DFT results

Q: What does r²SCAN give for Co₂AlB₂ (Cmmm)?
A: The orbital-resolved DOS at E_F for Co 3d (eV⁻¹ per Co atom) is 0.66, the orbital-resolved DOS at E_F for Al 3p (eV⁻¹ per Al atom) is 0.10 and the orbital-resolved DOS at E_F for B 2p (eV⁻¹ per B atom) is 0.15.

Task: estimate the r²SCAN result for Mg₁₄NbCu (P6̄m2).
Answer: shear modulus of elasticity 25.4 GPa, tensile modulus 64.0 GPa, Poisson ratio (ν) 0.26, volumetric mass density 2.46 g/cm³, bulk modulus (K) 44.0 GPa and universal anisotropy index A^U 0.43